DFT results

[r²SCAN] LaNiSb (P63mc): real part of the dielectric constant at a wavelength of 633 nm = 2.4, ε_2 at 633 nm = 15
[r²SCAN] Pd5GeBi (P4/mmm): R(450 nm) = 56 %, R(550 nm) = 58 %, R(633 nm) = 62 %, R(650 nm) = 62 %
[r²SCAN] Na3H2Cl (P-3m1): volume = 17.0 Å3/atom
[r²SCAN+rVV10] Rb2PaNp2Se6 (C2/m): electron effective mass = 2.80 mₑ
[r²SCAN] TaV5W6 (Immm): Bader partial charge averaged over Ta sites = 0.53 e, Bader partial charge averaged over V sites = 0.76 e, Bader partial charge averaged over W sites = -0.72 e
[r²SCAN+U] Rb3Na2NpF9 (P-3m1): local magnetic moment on Np = 2.57 μ_B
[r²SCAN] Pt5Sn2 (P4/mmm): imaginary dielectric function ε_2 (interband only) at 0.5 eV = 18, imaginary dielectric function ε_2 (interband only) at 0.75 eV = 38, imaginary dielectric function ε_2 (interband only) at 1 eV = 49, imaginary dielectric function ε_2 (interband only) at 1.25 eV = 54, imaginary dielectric function ε_2 (interband only) at 1.5 eV = 52, imaginary dielectric function ε_2 (interband only) at 2 eV = 29
[r²SCAN] Sc2NiPt2Zn (Ibam): mean Sc Bader volume = 10.7 Å3, mean Ni Bader volume = 13.3 Å3, mean Pt Bader volume = 26.2 Å3, mean Zn Bader volume = 12.9 Å3
[r²SCAN] Ti3Sn (Pmmn): σ_abs/V for a small spherical nanoparticle in water at λ = 400–700 nm = 14 μm²/μm³, σ_abs/V for a small spherical nanoparticle in water at λ = 700–1350 nm = 4.6 μm²/μm³
[r²SCAN] NaGdP4O12 (P21/c): effective density of states for holes at T = 300 K = 8e+20 cm^-3, valence-band separation E_v1 − E_v2 within the VBM spin channel = 0.00 eV, absolute VBM↑–VBM↓ separation = 0.00 eV
[r²SCAN] La2ScRh3Ge4 (P-4m2) (remark: metallic, and in good metals electrons carry most of the heat): Pugh ratio (K/G) = 3.03, speed of sound (longitudinal) = 4.68 km/s, shear wave velocity = 2.24 km/s, average elastic wave velocity v_m = 2.52 km/s, T_Debye = 278 K, κ_L,min = 0.70 W/(m K)
[r²SCAN] Rh5AuZn6 (Immm): L* = 79, a* value = -2, b* value = 2, chroma (C*_ab) = 3
[r²SCAN] La2AlGe3 (Imm2): wavelength at the reflectance minimum = 530 nm, dip reflectance = 44 %
[r²SCAN] La3Rh3Ga2 (Cmcm): mean imaginary dielectric constant ε₂ due to interband transitions at wavelengths of 800 to 2500 nm = 47
[HSE06] Cs3Mn2Cl2F5 (I4/mmm): calculated band-gap energy = 5.81 eV
[r²SCAN] Sc4Co3Ag (P4/mmm): DOS at the Fermi level = 0.39 per eV per atom